First-principles data

Q: What does GGA-PBE give for PbCdS2 (Cm)?
A: The computed direct band gap is 1.414 eV.

Task: estimate the rVV10 result for InB₂N₂P (Cm).
Answer: calculated density 3.656 g/cm3, average distance from each atom to its closest neighbor 1.650 Å, cell length a 5.487 Å, cell length b 7.154 Å, unit cell dimension c 5.110 Å and angle between the a and c axes of the conventional cell 117.8 deg